Simulation summary

| crystal | space group | system | theory | result |
|---|---|---|---|---|
| YNbSe4 | I41/a | - | PBEsol | calculated band gap 0.34 eV |
| trigonal CrN4TiW2 | P3m1 | P3m1 ordering, 4% unlike pairs | v2-sregTM | net magnetic moment 0.26 μB per atom |